Computed values

B2GP-PLYP-D3(BJ)//ωB97X-D3(BJ) run on formation of the C2H4⁺/H⁻ ion pair in electron collisions with free C2H5 molecules, parent molecule: ethyl radical (remark: not checked against measurements) finished: thermochemical threshold at 0 K = 11.29 eV
DFT (LDA) run on wurtzite GaN alloyed with Ca and Zr at 8.33% and 8.33% of the cation sites, respectively, film orientation (0001), -2% biaxial strain, Ga40Ca4Zr4N48 simulation cell, one quasi-random structure (remark: not checked against measurements) finished: open-circuit LA velocity along c, vL^D = 7.56 km s⁻¹
DFT-r2SCAN run on H-doped β-Ga2O3 (C2/m, 2.78% of O sites substituted, 1.6×10²¹ cm⁻³), r2SCAN cell dimensions of the dopant-free crystal, periodic neutral dopants, site 3-fold coordinated by Ga (1 of these tetrahedral), local point group m, spin-orbit effects excluded (remark: not checked against measurements; another form is close in energy, and other methods may prefer it) finished: valence-band shift ΔEv relative to the undoped crystal, aligned at the host cores = -0.049 eV, spectral weight retained by the valence band edge = 90 %, H contribution to the valence band maximum = 0.0 %, energy shift of the bottom of the conduction band on doping, with the cores of the host atoms lined up = 0.172 eV, conduction-band-edge spectral weight after doping = 93 %, H character of the CBM = 1.8 %
transition-state theory on RPBE with PBEsol's prefactor run on a single Co adatom on one layer of pseudomorphic Ti on Ta(110) (remark: not checked against measurements; functionals disagree on its spin; the added element's arrangement is assumed) finished: rate constant k_hop(25 °C) per path, easiest direction = 4.4e+06 s⁻¹, rate constant k_hop(100 °C) per path, easiest direction = 5.9e+07 s⁻¹, rate constant k_hop(250 °C) per path, easiest direction = 1.1e+09 s⁻¹, rate constant k_hop(400 °C) per path, easiest direction = 5.8e+09 s⁻¹
PW6B95-D3(BJ)//ωB97X-D3(BJ) run on the reactant complex of the gas-phase reaction Hf(CH3)2Cp2 + Si(OH)(OSiH3)3 → Hf(OSi(OSiH3)3)(CH3)2Cp + CpH, singlet; second reactant: a molecular model of a lone silanol; surface modeled: silica (remark: not checked against measurements) finished: enthalpy at 298 K with respect to the infinitely separated reactants = -34.1 kJ/mol
HSE06 ΔSCF on r2SCAN geometries run on amorphous In-Ga-Zn oxide (In:Ga:Zn = 4:2:3), O atom (of a hydroxyl; neighbours Ga at 1.97 Å (which has 4 O), Zn at 1.97 Å (4 O), In at 2.33 Å (6 O); H at 0.977 Å; 0.98 Å from the defect) at interstitial H (charge -1; as a hydroxyl; nearest metals Ga at 2.4 Å, Zn at 2.5 Å, Ga at 2.8 Å, Ga at 2.9 Å and In at 3.0 Å) (remark: a learned potential made the glass; it may ionize in a larger cell; metals trap two of the electrons, and in HSE06 such forms are almost never as stable as charge +1; includes a lasting rearrangement of the glass; without the cell's charged background, about 0.2 eV higher per unit of positive charge) finished: oxygen 1s core-level binding energy minus its mean value in the film without defects = 1.13 eV
optB86b-vdW run on 5-layer stack of InSe in AbbA CaaC AbbA CaaC AbbA stacking, registry given bottom first, anions in caps (remark: not checked against measurements) finished: lattice parameter fixed to that of the isolated monolayer = 4.022 Å, interlayer binding energy Eb per interface = 18.83 meV/Å², electrostatic potential jump from the vacuum below to the vacuum above = 0.0 mV, vertical 2D polarization (up is positive) = 0.000 pC/m
r2SCAN-D4/SMD//B3LYP-D4 run on Si–Ge bond cleavage in Si(GeH3)(OH)2-GeH3 (a cluster model of SiGe) by HF2⁻ in aqueous solution, no further explicit waters, etchant at 1 mol/L, associative path (remark: this method missed its lab check; with so few waters the separated reactants lie too high, so the etchant seems too reactive) finished: Gibbs free energy of the reactant complex relative to the separated reactants at 25 °C = -11.4 kJ/mol, G(TS1) − G(separated reactants) for Si–F formation at 25 °C = 31.7 kJ/mol, relative free energy ΔG of the adduct IM1 at 25 °C (separated reactants taken as zero) = 9.9 kJ/mol, free energy of the second transition state (Si–Ge bond breaking) relative to the isolated reactants at 25 °C = 15.8 kJ/mol, G_rel of intermediate 2 after bond scission and attachment of a new group to the center (25 °C, reference: separated reactants) = -0.1 kJ/mol, Gibbs energy ΔG of transition state 3 (involving 2 hydrogen transfers) at 25 °C referenced to the reactants at infinite separation = -7.3 kJ/mol